| Compound | Case | Method | Remark | Binding energy Eb of the hafnium 4f7/2 level with respect to the vacuum level of the surface without adsorbates (calibrated to one measured line) [eV] |
|---|---|---|---|---|
| surface-hydroxylated m-HfO2(-111) (2.3 OH_t and 2.3 OH_br per nm²) | surface Hf atom (bonded to 6 O, and to S of the adsorbate; 1.8 Å below the adsorbate-free surface's top heavy atom) beside intact adsorbed EtSH, surface coverage 0.76 nm⁻² | HSE06 ΔSCF on r2SCAN+rVV10 geometries | its lab check passed, but had no case like this; its calibration, in a metal, may not carry over; less sure for a transition metal in a compound | 21.43 |